First-principles data

[r2SCAN+rVV10] CdMnTe₂ in #25 (remark: not the ground state): net magnetic moment μ = 1.25 μ_B/atom
[TM] Ti3Mg5 in Pmmm, on the lattice of Ti3In5: net magnetic moment μ = 0.35 μ_B/atom